Q: What does r2SCAN+rVV10//rev-vdW-DF2 give for the reaction MoCp(NO)* → Mo(Cp)* + NO* on Mo(111) (remark: the same calculation in rev-vdW-DF2 missed its lab check; only an estimate, as no saddle converged)?
A: The reaction barrier measured from the adsorbed reactant is 0.35 eV.

Task: estimate the r2SCAN+rVV10//rev-vdW-DF2 result for the reaction Ru(cymene)(chd)* → Ru(cymene)* + chd* on Ru(0001) precovered with 5.7 NH per nm² (1.59 nm² cell, chd: 1,3-cyclohexadiene, cymene: p-cymene) (remark: the same calculation in rev-vdW-DF2 missed its lab check on clean surfaces' barriers; the barrier may be too high, as the path starts above the reactants' lowest state).
Answer: reaction barrier measured from the adsorbed reactant 2.45 eV and E_TS − E(gas-phase reactant) 1.07 eV

Q: What does r2SCAN+rVV10//rev-vdW-DF2 give for the surface reaction RhO(chd)(ads) → RhO(ads) + chd(ads) on Rh(100) (chd: 1,3-cyclohexadiene) (remark: the same calculation in rev-vdW-DF2 missed its lab check)?
A: The reaction barrier measured from the adsorbed reactant is 0.40 eV.

Task: estimate the optB88-vdW//rev-vdW-DF2 result for H2O(ads) → OH(ads) + H(ads) on Ir(111) at a PF3 precoverage of 2.9 nm⁻² (1.03 nm² surface supercell) (remark: the same calculation in rev-vdW-DF2 missed its lab check on clean surfaces' barriers).
Answer: reaction barrier measured from the adsorbed reactant 0.84 eV, reverse E_a relative to isolated adsorbed products 0.56 eV and transition-state energy relative to that on the clean surface, both referenced to the gas phase -0.01 eV